{"compound": "Ca₂Zn₃ (100)", "space_group": "P4/mbm", "system": "film thickness 14.1 Å", "method": "OFR2", "remark": "doubtful: it includes the strain energy of another functional's geometry", "surface energy [J/m2]": 0.7}
{"compound": "Ag2In2Sn", "space_group": "P4/mbm", "system": "(101) surface, 9.1 Å film", "method": "PBEsol+D3(BJ)", "remark": "doubtful: it includes the strain energy of another functional's geometry", "surface energy [J/m2]": 1.0}
{"compound": "MoAs2", "space_group": "C2/m", "system": "(010) surface, 6.6 Å film", "method": "DFT-HSE06", "remark": "doubtful: it includes the strain energy of another functional's geometry", "surface energy [J/m2]": 1.6}
{"compound": "La₂Ag₂O₅ (100)", "space_group": "C2/m", "system": "film thickness 18.4 Å", "method": "r²SCAN-L", "remark": "doubtful: it includes the strain energy of another functional's geometry", "surface energy [J/m2]": 0.7}
{"compound": "ZrTa8Nb2", "space_group": "C2/m", "system": "(001) surface, 21.4 Å film", "method": "DFT-r2SCAN", "surface energy [J/m2]": 2.7}
{"compound": "D019 Ni₃In (101̄0)", "system": "film thickness 13.7 Å", "method": "DFT-HSE06", "remark": "doubtful: it includes the strain energy of another functional's geometry", "surface energy [J/m2]": 1.1}
{"compound": "Sc2CoAl4Ge2", "space_group": "I4/mmm", "system": "(100) surface, 6.0 Å film", "method": "PET-OMat-S (machine-learned potential)", "surface energy [J/m2]": 1.3}
{"compound": "CaPtH₄ (100)", "space_group": "Immm", "system": "film thickness 5.8 Å", "method": "PET-MAD-S 1.6 (machine-learned potential)", "surface energy [J/m2]": 0.7}
{"compound": "RuNi2Cu2", "space_group": "R-3m", "system": "(10-11) surface, 4.4 Å film", "method": "DFT-HSE06", "remark": "doubtful: it includes the strain energy of another functional's geometry", "surface energy [J/m2]": 2.2}
{"compound": "CuAl₄ (101̄1)", "space_group": "R3̄m", "system": "film thickness 12.1 Å", "method": "MS-PBEl", "remark": "doubtful: it includes the strain energy of another functional's geometry", "surface energy [J/m2]": 1.0}
{"compound": "Mg₂ScPd₂ (0001)", "space_group": "P3̄m1", "system": "film thickness 11.0 Å", "method": "r²SCAN+SOC", "remark": "doubtful: it includes the strain energy of another functional's geometry", "surface energy [J/m2]": 0.8}
{"compound": "V5Al3", "space_group": "I-4m2", "system": "(100) surface, 5.5 Å film", "method": "WC", "remark": "doubtful: it includes the strain energy of another functional's geometry", "surface energy [J/m2]": 2.5}
{"compound": "Ca₃PdAl₃Ge₂ (101̄0)", "space_group": "P6̄2m", "system": "film thickness 18.0 Å", "method": "WC", "remark": "doubtful: it includes the strain energy of another functional's geometry", "surface energy [J/m2]": 1.2}
{"compound": "ordered InTe₀.₅Se₀.₅ (112̄0)", "space_group": "R3̄m", "system": "film thickness 8.5 Å", "method": "DFT-PBEsol", "surface energy [J/m2]": 0.3}
{"compound": "Pd2NiSb6", "space_group": "P-31m", "system": "(10-10) surface, 22.9 Å film", "method": "DFT-r2SCAN", "surface energy [J/m2]": 0.7}
{"compound": "TaRhCuGa (110)", "space_group": "F4̄3m", "system": "film thickness 10.8 Å", "method": "SevenNet-l3i5+D3(BJ) (machine-learned potential)", "surface energy [J/m2]": 2.1}
{"compound": "Pb₃CdSeTe₃ (010)", "space_group": "Amm2", "system": "film thickness 8.8 Å", "method": "PET-OMat-S (machine-learned potential)", "surface energy [J/m2]": 0.2}
{"compound": "LaYAg₂ (110)", "space_group": "Fm3̄m", "system": "film thickness 7.8 Å", "method": "r²SCAN+SOC", "remark": "doubtful: it includes the strain energy of another functional's geometry", "surface energy [J/m2]": 0.9}
{"compound": "Ba3Sr", "space_group": "C2/m", "system": "(100) surface, 15.3 Å film", "method": "r²SCAN+D3(BJ)+SOC", "remark": "doubtful: it includes the strain energy of another functional's geometry", "surface energy [J/m2]": 0.4}
{"compound": "Bi3TeSe3", "space_group": "P21/m", "system": "(010) surface, 4.0 Å film", "method": "DFT-HSE06", "remark": "doubtful: it includes the strain energy of another functional's geometry", "surface energy [J/m2]": 0.1}
{"compound": "Cu2CdGeSSe3", "space_group": "Cm", "system": "(010) surface, 4.0 Å film", "method": "BEEF-vdW", "remark": "doubtful: it includes the strain energy of another functional's geometry", "surface energy [J/m2]": 0.4}
{"compound": "Ti₄Pd₄Au₃ (101)", "space_group": "I4/mmm", "system": "film thickness 9.9 Å", "method": "PET-OMat-S (machine-learned potential)", "surface energy [J/m2]": 1.9}
{"compound": "Sc₅C (112̄0)", "space_group": "R3̄m", "system": "film thickness 8.1 Å", "method": "MACE-MPA-0 (machine-learned potential)", "surface energy [J/m2]": 1.4}
{"compound": "ScGaAl", "space_group": "Pnma", "system": "(001) surface, 7.9 Å film", "method": "DFT-r2SCAN", "surface energy [J/m2]": 1.4}
{"compound": "TbCoO3", "space_group": "Pnma", "system": "(100) surface, 5.5 Å film", "method": "PET-OMat-S (machine-learned potential)", "surface energy [J/m2]": 1.1}
{"compound": "Sr₂P (112̄0)", "space_group": "R3̄m", "system": "film thickness 8.8 Å", "method": "MACE-MPA-0 (machine-learned potential)", "surface energy [J/m2]": 0.6}
{"compound": "RbZnP (112̄0)", "space_group": "P6₃/mmc", "system": "film thickness 10.1 Å", "method": "PBEsol+U", "remark": "doubtful: it includes the strain energy of another functional's geometry", "surface energy [J/m2]": 0.5}
{"compound": "CaYSe₂F (100)", "space_group": "P4/nmm", "system": "film thickness 5.9 Å", "method": "DFT-HSE06", "remark": "doubtful: it includes the strain energy of another functional's geometry", "surface energy [J/m2]": 0.8}
{"compound": "WMnFeAl (110)", "space_group": "F4̄3m", "system": "film thickness 4.1 Å", "method": "SOGGA", "remark": "doubtful: it includes the strain energy of another functional's geometry", "surface energy [J/m2]": 3.1}
{"compound": "Sr₃Al₂O₆ (101)", "space_group": "I4/mmm", "system": "film thickness 3.7 Å", "method": "rigid-ion Morse (force field)", "surface energy [J/m2]": 1.0}
{"compound": "ScPd₂Ga (110)", "space_group": "Fm3̄m", "system": "film thickness 20.0 Å", "method": "DFT-PBEsol", "surface energy [J/m2]": 1.3}
{"compound": "K₂HgCl₄ (001)", "space_group": "C2/m", "system": "film thickness 13.8 Å", "method": "DFT-HSE06", "surface energy [J/m2]": 0.1}